| Crystal | Space group | Functional | Remark | Result |
|---|---|---|---|---|
| film of Ga₂O₃(0001) (R3̄c) on WSe₂(0001) (P6₃/mmc) | - | r²SCAN+rVV10 with HSE06 band edges | - | valence band discontinuity ΔEv (positive if higher in the film) -2.19 eV; conduction band discontinuity ΔEc (positive if higher in the film) 1.03 eV |
| HfMoN | P4/nmm | r²SCAN | - | calculated band gap 0.00 eV |
| bilayer with SnO on top of BiOBr | - | r²SCAN+rVV10 with HSE06 band edges | this method failed a lab check: barrier for holes | valence band discontinuity ΔEv (positive if higher in the bottom layer) -1.83 eV |
| P21/c Ag2SiS3(10-1) on P-3m1 BaMg2P2(0001) | - | r²SCAN+rVV10 | - | ideal work of separation 0.569 J m-2; smallest cross-interface atomic separation 2.43 Å; interface dipole Δ 0.624 eV |
| Pt₆Si₅(001) (P2₁/m)/B₆As(011̄2) (R3̄m) Schottky contact | - | r²SCAN+rVV10 with HSE06 band edges | this method failed a lab check: a barrier's change between two metals on one substrate | φBn 1.56 eV; φBp 1.84 eV |
| MgMoN₂(101̄2) (P6₃/mmc)/InP(100) (F4̄3m) interface | - | r²SCAN+rVV10 | - | smallest cross-interface atomic separation 1.65 Å |
| Nb(110) (Im3̄m)/CaPdF₆(011̄2) (R3̄) interface | - | r²SCAN+rVV10 | this method failed a lab check: work of separation | ideal work of separation 5.85 J m-2 |
| bilayer with LaOBr on top of BiI₃ | - | r²SCAN+rVV10 with HSE06 band edges | this method failed a lab check: barrier for holes | valence band discontinuity ΔEv (positive if higher in the bottom layer) 1.10 eV |
| Fd-3m C(110) on P42/nmc ZrO2(101), fit 2 | - | r²SCAN+rVV10 with HSE06 band edges | - | valence band discontinuity ΔEv (positive if higher in the film) 1.83 eV; conduction band discontinuity ΔEc (positive if higher in the film) 1.45 eV |
| TiS₂/SnS₂ monolayer | - | r²SCAN+rVV10 with HSE06 band edges | this method failed a lab check: a barrier's change between two contacts, against spectra | φBn 0.846 eV; φBp 1.62 eV |
| film of MgAl₂O₄(110) (Fd3̄m) on Sb₂S₃(100) (Pnma) | - | r²SCAN+rVV10 with HSE06 band edges | - | valence band discontinuity ΔEv (positive if higher in the film) -2.17 eV; conduction band discontinuity ΔEc (positive if higher in the film) 3.32 eV |
| Sn₃Zn/a-Al₂O₃ interface | - | r²SCAN | a learned potential made the glass; this method failed a lab check: effective work function on HfO₂ | metal gate effective work function 4.09 eV |